hybrid DFT (HSE06) run on 4H-SiC, palladium-for-silicon substitution (Pd_Si), 4H polytype, charge +1, spin 1/2, on the hexagonal site of Si, about C3v symmetry, nucleus: C with 4 Si at 1.88 to 1.89 Å, 6.36 Å from the atom with the most spin, mean of 3 alike finished: ¹³C isotropic hyperfine parameter a_iso = 7.82 MHz, ¹³C anisotropic hyperfine parameter b (A∥ = a + 2b) = 1.30 MHz, Voronoi spin population of the atom = 0.013 electrons, s-orbital spin population in the atom's PAW sphere = 0.001 electrons, p-orbital spin population in the atom's PAW sphere = 0.006 electrons
PBEsol on HSE06 geometries run on diamond (C), magnesium–hydrogen defect pair (Mg_C–H_i), charge +1, spin 1, about C3v symmetry, nucleus: C with 4 C at 1.47 to 1.56 Å, 1.47 Å from the atom with the most spin, mean of 6 alike finished: ¹³C isotropic hyperfine parameter a_iso = -5.03 MHz, ¹³C anisotropic hyperfine parameter b (A∥ = a + 2b) = 1.36 MHz, Voronoi spin population of the atom = 0.017 electrons